Computed values

* Mo [Im-3m], F-O pair (F off-centre on a vacant Mo site and interstitial O), 108-site supercell, 2.87 Å apart, sharing no host neighbours, F beside 5 Mo, O beside 4 Mo: PBEsol on rescaled r²SCAN geometries (remark: not checked against measurements; may include binding to the vacancy beside F; the interaction reaches far, so further shells and periodic images may matter) pair binding energy (positive when binding is favorable) 1.264 eV
* one Co atom on free-standing monolayer 1T-HfSe2 with one Se vacancy in the upper face: rev-vdW-DF2 on r²SCAN+rVV10 geometries (remark: the same calculation in r2SCAN+rVV10 missed its lab check) binding energy at the most stable site, relative to the free atom (positive = bound) 4.65 eV, energy of the transition state for crossing the sheet, with the free atom as zero -3.11 eV, most favourable site energy, adatom on the perfect sheet taken as zero -1.02 eV, energy at the top of the pass-through path measured from the adatom state on the pristine monolayer 0.52 eV